Computed values

BeZn5O6 (beryllium zinc oxide) (space group P31m, trigonal); mBJ; direction-averaged hole mass mh (harmonic mean): 1.264 m0
PoAlGaTe4 (space group I-4, tetragonal); r2SCAN meta-GGA; direction-averaged hole mass mh (harmonic mean): 1.022 m0
GaBAsSb (space group Cc, monoclinic); LAK; direction-averaged hole mass mh (harmonic mean): 0.159 m0
K5AgO2Po (space group P4/mmm, tetragonal); r²SCAN+D3(BJ)-ATM; direction-averaged hole mass mh (harmonic mean): 1.551 m0
Na2CdTe2 (sodium cadmium telluride) (space group P3m1, trigonal); r2SCAN meta-GGA; direction-averaged hole mass mh (harmonic mean): 0.338 m0
BaCa2I4Br2 (space group C2, monoclinic); r2SCAN meta-GGA (remark: doubtful); direction-averaged hole mass mh (harmonic mean): 2.265 m0
CoSr2I6 (cobalt strontium iodide) (space group C2/m, monoclinic); r2SCAN meta-GGA; direction-averaged hole mass mh (harmonic mean): 1.497 m0; largest local spin magnetic moment μ_spin: 2.556 μ_B
LaAgSe2 (lanthanum silver selenide) (space group P2/m, monoclinic); vdW-DF2; direction-averaged hole mass mh (harmonic mean): 0.489 m0
YNbO4 (yttrium niobium oxide) (space group P2/c, monoclinic); r2SCAN meta-GGA; direction-averaged hole mass mh (harmonic mean): 1.778 m0; relative energy vs. the I41/a polymorph: 0.400 meV per atom
CaZn3O4 (calcium zinc oxide) (space group P-43m, cubic); r2SCAN meta-GGA; direction-averaged hole mass mh (harmonic mean): 0.981 m0
Sc3YAlN5 (space group I4mm); mTASK; direction-averaged hole mass mh (harmonic mean): 0.363 m0
CdZn3S3Te (space group P3m1, trigonal); r2SCAN meta-GGA; direction-averaged hole mass mh (harmonic mean): 0.318 m0
ordered Cd0.8Zn0.2Te (space group R3m, rhombohedral); rVV10; direction-averaged hole mass mh (harmonic mean): 0.115 m0
K3HF2 (space group P-3m1); r2SCAN meta-GGA (remark: doubtful); direction-averaged hole mass mh (harmonic mean): 4.239 m0
Zr4Rh4AsP3 (space group P-43m, cubic); r2SCAN meta-GGA; direction-averaged hole mass mh (harmonic mean): 0.347 m0; maximum phonon frequency at Γ (simulation cell): 298.9 cm⁻¹; enthalpy of mixing ΔH_mix from the F-43m end members ZrRhAs and ZrRhP: 3.466 meV per atom
Zn4AlGa3P4O4 (space group P1, triclinic); r2SCAN meta-GGA; direction-averaged hole mass mh (harmonic mean): 1.011 m0; maximum phonon frequency at Γ (simulation cell): 640.7 cm⁻¹; enthalpy of mixing ΔH_mix from the Pca21 end members ZnGaPO and ZnAlPO: 0.153 meV per atom